a Si•(Si₂Ge) dangling bond near the HfO$_{2}$/SiO$_{2}$/Si$_{0.75}$Ge$_{0.25}$(001) interface with the Si$_{0.75}$Ge$_{0.25}$ held to the Si in-plane lattice (0.4 Å into the Si0.75Ge0.25 from interface 1, the upper (001) face of Si0.75Ge0.25 against SiO2, total charge 0, reaction: Si• + H2 → Si-H + H) was studied in HSE (remark: one path at one site in one model; the released atom ends up bonded, not free; this method missed its lab check), where its E$_{TS}$ − E$_{IS}$ equals 1.36 eV.
Within HSE, an O vacancy near the interface of nitrided SiO2 on the polar faces of 4H-SiC (0.4 Å into the amorphous SiO2 from interface 1, the Si face, (0001), of 4H-SiC against nitrided SiO2, total charge 0, reaction: Si-Si + H2 → Si-H + H-Si) (remark: one path at one site in one model; may include a change elsewhere in the stack; not checked against measurements) is found to have an E$_{TS}$ − E$_{IS}$ of 1.90 eV, an E$_{TS}$ − E$_{FS}$ of 2.19 eV and a reaction energy of -0.29 eV.
a regular Si-O bond near the interface of SiO2 on Si0.75Ge0.25(001) strained to Si (0.8 Å into the amorphous SiO2 from interface 1, total charge 0, reaction: Si-O + H2 → Si-H + H-O) was studied in r²SCAN+rVV10 (remark: one path at one site in one model; not checked against measurements), where its E$_{TS}$ − E$_{IS}$ equals 3.07 eV, its E$_{TS}$ − E$_{FS}$ equals 0.69 eV and its reaction energy equals 2.38 eV.
a regular Ga-O bond near the interface of amorphous HfO2 on amorphous InGa3Zn2O8 (2.2 Å into the amorphous InGa3Zn2O8 from interface 1, total charge 0, reaction: Ga-O + H2 → Ga-H + H-O) was studied in HSE (remark: one path at one site in one model; the bonds that change differ from those named; not checked against measurements), where its E$_{TS}$ − E$_{IS}$ equals 1.32 eV, its E$_{TS}$ − E$_{FS}$ equals 1.50 eV and its reaction energy equals -0.18 eV.
Within HISS, regular O site near the interface between amorphous In$_{3}$GaZn$_{2}$O$_{8}$ and amorphous Al$_{2}$O$_{3}$ on top of it (6.8 Å into the amorphous In3GaZn2O8 from interface 1, total charge +1, reaction: O-H → H on another O, sought towards the channel's middle) (remark: one path at one site in one model; the start is hardly a minimum; not checked against measurements) is found to have an E$_{TS}$ − E$_{IS}$ of 0.03 eV.
Within HSE, an N vacancy near the interface of a Si$_{3}$N$_{4}$ layer on the polar faces of Al$_{0.25}$Ga$_{0.75}$N (1.4 Å into the amorphous Si3N4 from interface 2, the N face, (000-1), of Al0.25Ga0.75N against Si3N4, total charge +2, reaction: H in the N vacancy → the vacancy + H on a nearby anion) (remark: one path at one site in one model; not checked against measurements) is found to have an E$_{TS}$ − E$_{IS}$ of 1.15 eV, an E$_{TS}$ − E$_{FS}$ of 2.64 eV and a reaction energy of -1.50 eV.
Within r²SCAN, an N dangling bond (backed by three Ga) near the interface of Si3N4 on the polar faces of GaN (1.0 Å into the GaN from interface 2, the N face, (000-1), of GaN against Si3N4, total charge 0, reaction: among the atoms of N• + H2, a step that breaks N-Si and forms N-H and Si-N) (remark: one path at one site in one model; a more direct path may be much lower; not checked against measurements) is found to have an E$_{TS}$ − E$_{IS}$ of 1.07 eV.
a Si dangling bond backed by two O and one Si near the SiO$_{2}$/Si(001) interface (model 2) (0.9 Å into the amorphous SiO2 from interface 1, total charge 0, reaction: Si-H → H in one of that atom's back bonds) was studied in RPBE (remark: one path at one site in one model; the bonds that change differ from those named; the same calculation in HSE06 missed its lab check), where its E$_{TS}$ − E$_{IS}$ equals 2.38 eV, its E$_{TS}$ − E$_{FS}$ equals 1.12 eV and its reaction energy equals 1.25 eV.
Within RPBE, three-coordinated Ge defect (2 × Ge, 1 × O neighbors) near the interface of Ge(001) with GeO$_{2}$ (0.9 Å into the Ge from interface 1, total charge 0, reaction: Ge• + H2O → Ge-OH + H) (remark: one path at one site in one model; the released atom ends up bonded, not free; an end point may not be fully relaxed; more than one step, with one saddle converged; the path dips below its start; not checked against measurements) is found to have an E$_{TS}$ − E$_{IS}$ of 1.52 eV.
an As atom with a dangling bond and two back bonds to Ga near the boundary between Al$_{2}$O$_{3}$ and As-terminated (001) GaAs (0.7 Å into the GaAs from interface 1, the upper As-terminated (001) face of GaAs against Al2O3, total charge 0, reaction: As• + H2 → As-H + H) was studied in HSE (remark: one path at one site in one model; a route with other bond changes is lower; the released atom ends up bonded, not free; not checked against measurements), where its E$_{TS}$ − E$_{IS}$ equals 0.53 eV.
Within HSE, vacant O site near the boundary between non-crystalline HfO$_{2}$ and non-crystalline Al$_{2}$O$_{3}$ (0.9 Å into the amorphous HfO2 from interface 1, total charge +2, reaction: H in the O vacancy + H on a nearby anion → the vacancy + H2) (remark: one path at one site in one model; may include a change elsewhere in the stack; not checked against measurements) is found to have an E$_{TS}$ − E$_{IS}$ of 1.26 eV.
vacant O site near the boundary between non-crystalline Al$_{2}$O$_{3}$ and non-crystalline SiO$_{2}$ (1.2 Å into the amorphous Al2O3 from interface 1, total charge +2, reaction: H in the O vacancy + H on a nearby anion → the vacancy + H2) was studied in HISS (remark: one path at one site in one model; more than one step, with one saddle converged; the reactants have a lower arrangement; not checked against measurements), where its E$_{TS}$ − E$_{IS}$ equals 0.59 eV.
vacant O site near the boundary between non-crystalline SiO$_{2}$ and non-crystalline InGaZnO$_{4}$ (1.2 Å into the amorphous InGaZnO4 from interface 2, total charge +1, reaction: H in the O vacancy → the vacancy + H on a nearby anion) was studied in HSE (remark: one path at one site in one model; not checked against measurements), where its E$_{TS}$ − E$_{IS}$ equals 0.95 eV.
Within r²SCAN+rVV10, a C dangling bond back-bonded to three Si atoms near the Al$_{2}$O$_{3}$/4H-SiC(0001) interface (0.9 Å into the 4H-SiC from interface 2, the C face, (000-1), of 4H-SiC against Al2O3, total charge 0, reaction: C• + H2 → C-H + H) (remark: one path at one site in one model; the released atom ends up bonded, not free; the start is hardly a minimum; the same calculation in HSE06 missed its lab check) is found to have an E$_{TS}$ − E$_{IS}$ of 0.02 eV.
Within HSE, an AsGaIn≡As• centre near the interface of Al$_{2}$O$_{3}$ on As-terminated In$_{0.5}$Ga$_{0.5}$As(001) (1.3 Å into the In0.5Ga0.5As from interface 1, the upper As-terminated (001) face of In0.5Ga0.5As against Al2O3, total charge 0, reaction: As• + HF → As-F + H) (remark: one path at one site in one model; the dangling bond's spin starts on another atom; the released atom ends up bonded, not free; an end point may not be fully relaxed; may include a change elsewhere in the stack; more than one step, with one saddle converged; the path dips below its start; not checked against measurements) is found to have an E$_{TS}$ − E$_{IS}$ of 1.40 eV.
normal Si-Si bond near the interface between Si(001) and Si$_{4}$O$_{5}$N$_{2}$ (1.0 Å into the Si from interface 1, total charge 0, reaction: among the atoms of Si-Si + HCl, a step that breaks Si-Si and Cl-H and forms Si-H, Si-Cl and Si-H) was studied in HSE (remark: one path at one site in one model; a more direct path may be much lower; not checked against measurements), where its E$_{TS}$ − E$_{IS}$ equals 1.24 eV and its E$_{TS}$ − E$_{FS}$ equals 0.89 eV.
an O vacancy near the interface of HfO$_{2}$/SiO$_{2}$ on the Si(001) substrate (0.1 Å into the amorphous HfO2 from interface 2, the first interface of SiO2 with HfO2, total charge 0, reaction: the O vacancy + H2 → 2 H on its cations) was studied in RPBE (remark: one path at one site in one model; not checked against measurements), where its E$_{TS}$ − E$_{IS}$ equals 0.17 eV, its E$_{TS}$ − E$_{FS}$ equals 1.55 eV and its reaction energy equals -1.38 eV.
an O vacancy near the interface of amorphous Al2O3 on amorphous InGa3Zn2O8 (1.7 Å into the amorphous InGa3Zn2O8 from interface 2, total charge +1, reaction: H in the O vacancy → the vacancy + H on a nearby anion) was studied in HISS (remark: one path at one site in one model; an end point may not be fully relaxed; not checked against measurements), where its E$_{TS}$ − E$_{IS}$ equals 1.93 eV.
Within HSE, a regular Ga-O bond near the interface of amorphous Al2O3 on amorphous InGaZn4O7 (0.3 Å into the amorphous InGaZn4O7 from interface 1, total charge 0, reaction: Ga-O + H2 → Ga-H + H-O) (remark: one path at one site in one model; an end point may not be fully relaxed; not checked against measurements) is found to have an E$_{TS}$ − E$_{IS}$ of 0.96 eV.
Within HSE, an O vacancy near the interface of Hf0.5Zr0.5O2/SiO2 on Si(001) (0.1 Å into the amorphous Hf0.5Zr0.5O2 from interface 2, the first interface of SiO2 with Hf0.5Zr0.5O2, total charge 0, reaction: the O vacancy + H2 → 2 H on its cations) (remark: one path at one site in one model; an end point may not be fully relaxed; not checked against measurements) is found to have an E$_{TS}$ − E$_{IS}$ of 0.21 eV, an E$_{TS}$ − E$_{FS}$ of 1.98 eV and a reaction energy of -1.77 eV.
the Si DB (back-bond neighbors: 1 Ge, 1 O, 1 Si) near the SiO$_{2}$/strained Si$_{0.5}$Ge$_{0.5}$(001) interface (in-plane lattice constant of Si) (0.7 Å into the Si0.5Ge0.5 from interface 2, total charge 0, reaction: Si• + H2O → Si-OH + H) was studied in HISS (remark: one path at one site in one model; the released atom ends up bonded, not free; not checked against measurements), where its E$_{TS}$ − E$_{IS}$ equals 0.10 eV, its E$_{TS}$ − E$_{FS}$ equals 0.99 eV and its reaction energy equals -0.89 eV.
Within HISS, oxygen vacancy near the Al$_{2}$O$_{3}$/GaN(0001) interface (4.7 Å into the amorphous Al2O3 from interface 2, the N face, (000-1), of GaN against Al2O3, total charge +1, reaction: H in the O vacancy → the vacancy + H on a nearby anion) (remark: one path at one site in one model; not checked against measurements) is found to have an E$_{TS}$ − E$_{IS}$ of 3.41 eV, an E$_{TS}$ − E$_{FS}$ of 0.31 eV and a reaction energy of 3.10 eV.
an O vacancy near the interface of amorphous HfO2 on amorphous InGaZn4O7 (0.9 Å into the amorphous InGaZn4O7 from interface 2, total charge +1, reaction: H in the O vacancy → the vacancy + H on a nearby anion) was studied in HISS (remark: one path at one site in one model; not checked against measurements), where its E$_{TS}$ − E$_{IS}$ equals 1.37 eV, its E$_{TS}$ − E$_{FS}$ equals 1.36 eV and its reaction energy equals 0.01 eV.
nitrogen vacancy near the Al$_{2}$O$_{3}$/Al$_{0.25}$Ga$_{0.75}$N(0001) interface (1.5 Å into the Al0.25Ga0.75N from interface 1, the Ga face, (0001), of Al0.25Ga0.75N against Al2O3, total charge +1, reaction: the N vacancy + H2 → 2 H on its cations) was studied in r²SCAN (remark: one path at one site in one model; the H2 is bound to the site; the start is hardly a minimum; not checked against measurements), where its E$_{TS}$ − E$_{IS}$ equals 0.00 eV and its reaction energy equals -1.77 eV.